When C2H7CeO8S in P-1 is calculated with r2SCAN+rVV10 shifted to the HSE06 gap, the refractive index at 589 nm (at 34° from c) is 1.54, the refractive index at 589 nm (at 57° from a) is 1.60 and the refractive index at 589 nm (at 31° from b) is 1.60. When K3La2YSe6 in C2/m, monoclinic is calculated with r2SCAN+rVV10 shifted to the HSE06 gap, the refractive index at 589 nm (perpendicular to the ab plane) is 2.28, the refractive index at 589 nm (along b) is 2.45 and the refractive index at 589 nm (along a) is 2.45.